With HSE06, we obtain for triclinic KHgHF6 (P-1) a calculated Eg (direct) of 2.69 eV, a calculated energy gap including spin-orbit interaction of 2.73 eV and a calculated direct gap Eg,dir with spin-orbit coupling included of 2.75 eV.